* In-Ga-O in the amorphous phase (In:Ga at. ratio 3:1), In atom (bonded to 5 O; 3.77 Å from the defect) at an O vacancy with one H 3.2 Å away (charge -1; as H on metal; the missing O was bonded to 4 In; the metals nearest to the vacant site are In at 1.8 Å, In at 1.8 Å, In at 2.4 Å, In at 3.8 Å and In at 3.8 Å): HSE06 on r²SCAN geometries (remark: such values missed their lab check, which had only other elements; a learned potential made the glass; metals trap two of the electrons, and in HSE06 such forms are almost never as stable as charge +1) quadrupole coupling C_Q of ¹¹⁵In 217 MHz